Calculated properties

r2SCAN run on IrCuCdGa (space group I-4m2) finished: ΔEf = -0.04 eV atom⁻¹
r2SCAN run on TaZrCoSi2 (space group C2/m) finished: density of states within about 0.2 eV of the Fermi energy = 0.433 states/eV per atom